First-principles data

Formula & Space group & Case & Method & Result & measured \\
\hline
Hf2Ta3Nb2C7 & I4mm & -2% (001) biaxial strain & DFT-PBEsol & a-axis lattice constant 3.109 Å; cell length c 31.62 Å; mass per unit volume 12.71 g/cc; average nearest-neighbour interatomic distance 2.199 Å; minimum first-shell coordination distance d_min of Hf 2.199 Å; longest center-to-vertex distance in the Hf coordination polyhedron 2.309 Å & - \\
GaAl2B2N5 & R3m & R3m chemical order, 25% hetero-pairs & DFT-PBEsol & a-axis lattice constant 2.917 Å; cell length c 35.95 Å; mass per unit volume 4.050 g/cc; average nearest-neighbour interatomic distance 1.696 Å & - \\
NiSbTe4 & P2/m & [100] axis strained uniaxially by +0.8% & PBE+D3(BJ) & a-axis lattice constant 5.301 Å; lattice parameter b 3.987 Å; cell length c 7.377 Å; mass per unit volume 7.366 g/cc; average nearest-neighbour interatomic distance 2.698 Å; minimum first-shell coordination distance d_min of Ni 2.627 Å & - \\
Na5Cl3I2 & C2/m & -0.5% (001) biaxial strain & DFT-PBE & a-axis lattice constant 14.03 Å; lattice parameter b 4.263 Å; cell length c 10.58 Å; mass per unit volume 2.860 g/cc; average nearest-neighbour interatomic distance 2.896 Å; minimum first-shell coordination distance d_min of Na 2.794 Å & - \\
Hf2ZrGeSi2N8 & C2 & [010] axis strained uniaxially by -1% & DFT-PBEsol & a-axis lattice constant 9.399 Å; lattice parameter b 7.334 Å; cell length c 6.606 Å; mass per unit volume 6.889 g/cc; average nearest-neighbour interatomic distance 1.807 Å; minimum first-shell coordination distance d_min of Si 1.707 Å & - \\
strontium titanate & P4mm & P = 3 GPa & DFT-PBEsol & a-axis lattice constant 3.876 Å; cell length c 3.875 Å; mass per unit volume 5.235 g/cc; average nearest-neighbour interatomic distance 2.090 Å; longest center-to-vertex distance in the Ti coordination polyhedron 1.952 Å; relative change in volume ΔV/V0 -1.694 % & SrTiO3 (cubic perovskite, Pm-3m) at ambient pressure: density 5.14 g/cm³ \\
Tm2Mn21B6 & Fm-3m & - & DFT-PBE & a-axis lattice constant 10.77 Å & - \\
Sm4FeCd & F-43m & - & DFT-PBE & a-axis lattice constant 13.69 Å & - \\
MgZnTe2 & P-4m2 & - & DFT-PBEsol & a-axis lattice constant 4.402 Å; cell length c 6.319 Å; mass per unit volume 4.676 g/cc; average nearest-neighbour interatomic distance 2.680 Å & - \\
Sn2Si3 & Imm2 & -0.5% (100) biaxial strain & DFT-PBEsol & a-axis lattice constant 4.134 Å; lattice parameter b 20.67 Å; cell length c 5.870 Å; mass per unit volume 4.259 g/cc; average nearest-neighbour interatomic distance 2.449 Å; minimum first-shell coordination distance d_min of Si 2.338 Å & - \\
anatase-type tin dioxide & - & - & DFT-PBEsol & a-axis lattice constant 4.015 Å; cell length c 10.26 Å; mass per unit volume 6.051 g/cc; average nearest-neighbour interatomic distance 2.065 Å; minimum first-shell coordination distance d_min of Sn 2.065 Å; longest center-to-vertex distance in the Sn coordination polyhedron 2.083 Å & SnO2 (cassiterite, P42/mnm): density 7 g/cm³ (synthetic) \\
Nb4C2PS & P-6m2 & - & DFT-PBE & a-axis lattice constant 3.303 Å; cell length c 11.64 Å; mass per unit volume 6.928 g/cc; average nearest-neighbour interatomic distance 2.312 Å; minimum first-shell coordination distance d_min of S 2.627 Å; longest center-to-vertex distance in the S coordination polyhedron 2.627 Å & - \\